Simulation summary

A neutral Mo-on-Cr antisite defect ($\mathrm{Mo_{Cr}}$) in Mn$_3$CrMo$_2$ (R$\bar{3}$m) (pure-element reservoirs, 24-atom supercell) was studied in r2SCAN, where its energy of formation equals 0.48 eV.
the GaZr$_3$Hf$_3$Sb$_2$(10$\bar{1}$0) surface (P$\bar{6}$2m) (thickness t = 13.0 Å) was studied in r2SCAN, where its workfunction equals 3.67 eV.
The (100) surface of MoB (I41/amd) (7.8 Å film) was studied in HSE12s, where its calculated electronic band gap equals 0.00 eV. Experiment gives bulk MoB (α, I41/amd) a band gap of 0 eV (metallic, no gap).
the RuLa(11$\bar{2}$0) surface (P6$_3$/mmc) (thickness t = 4.9 Å) was studied in rev-vdW-DF2, where its density of states within about 0.2 eV of the Fermi energy equals 0.812 states/eV per atom.
Within LDA, Ti2W (P-3m1) is found to have a density of states within about 0.4 eV of the Fermi energy of 1.408 states/eV per atom.
Within mTASK, the SnAlBaH(11$\bar{2}$0) surface (P3m1) (thickness t = 4.6 Å) is found to have a calculated lowest direct band-gap energy E$_{dir}$ of 1.267 eV.
Within rev-vdW-DF2, Al$_2$InSe$_3$ (C2/m) is found to have a volume per atom of 26.8 A^3/atom.
the magnesium germanium nitride(110) surface (I$\bar{4}$2d) (thickness t = 5.0 Å) was studied in rev-vdW-DF2, where its electron affinity χ equals 3.85 eV.
The (11-20) surface of InBi (P63mc) (9.5 Å film) was studied in r2SCAN, where its electron affinity χ equals 3.88 eV.
NiCoMo$_2$ (P4/mmm) was studied in GAM, where its density of states within about 0.4 eV of the Fermi energy equals 0.910 states/eV per atom, its spin polarization near the Fermi level equals 4.32 % and its largest atomic spin magnetic moment equals 0.984 μB.
Within RPA@r2SCAN, Nb3C2 (P4/mbm) is found to have a formation energy from the elements of -0.28 eV per atom.
Within PBEsol, the RuMnCrSb(110) surface (F$\bar{4}$3m) (thickness t = 4.3 Å) is found to have a workfunction of 4.24 eV.
Within PBEsol, S at the O position ($\mathrm{S_{O}}$) in PdSc$_3$O (Cmcm) (1 in every 6 substituted) is found to have a density of states within about 0.4 eV of the Fermi energy of 0.828 states/eV per atom.
Within CHGNet 0.3.0+D3(BJ) (machine-learned potential), the FeRbO$_6$I(11$\bar{2}$0) surface (P312) (thickness t = 10.1 Å) is found to have a surface formation energy of 0.69 J m-2.
Within r2SCAN+SOC, Al$_3$Au$_4$ (I4/mmm) is found to have a formation energy from the elements of -0.38 eV per atom.
CoCr$_2$ (I4/mmm) was studied in HSE12, where its calculated electronic band gap equals 0.00 eV.